First-principles data

MnGa2Se4 (manganese gallium selenide) [I-4, tetragonal], (001) biaxial strain, ε = -3.6%; r2SCAN; lowest zone-center optical phonon frequency (negative if imaginary) 73.43 cm⁻¹
SrAg2Cu [R3m]; PBEsol; near-Fermi-level density of states (DOS, window half-width ≈ 0.2 eV) 0.390 states/eV per atom; Fermi velocity averaged over the Fermi surface 7.414 10⁵ m/s; Voigt–Reuss–Hill shear modulus 20.07 GPa; E_Hill 53.09 GPa; elastic stiffness constant C11 102.6 GPa; elastic stiffness constant C12 51.84 GPa
Ni2PtFe [F222, orthorhombic]; PBEsol; near-Fermi-level density of states (DOS, window half-width ≈ 0.4 eV) 1.061 states/eV per atom; spin polarisation near the Fermi level -34.65 %; largest local spin magnetic moment μ_spin 2.904 μB
Rh3W [P6_3/mmc, hexagonal]; HISS (remark: doubtful); near-Fermi-level density of states (DOS, window half-width ≈ 0.2 eV) 0.449 states/eV per atom
B3P2Sb [P3m1, trigonal], (0001) biaxial strain, ε = -1%; PBEsol; E(ε) − E(0) 3.155 meV atom⁻¹; average in-plane stress (σ_xx + σ_yy)/2 (tensile > 0) -3.747 GPa
Sn2CuPd [Fm-3m, cubic]; r2SCAN; ρ_calc 9.066 g/cc; mean nearest-neighbour (NN) spacing 2.894 Å; a 6.683 Å; mean distance d_avg of the 8 nearest atoms from the Sn site 2.894 Å
ZrTi3N4O2 [Amm2]; r2SCAN+D3(BJ)-ATM; mean clamped-ion dielectric constant 7.130; orientationally averaged refractive index in the long-wavelength limit 2.670
Zr6N2O [P-31m, trigonal]; r2SCAN; near-Fermi-level density of states (DOS, window half-width ≈ 0.2 eV) 0.732 states/eV per atom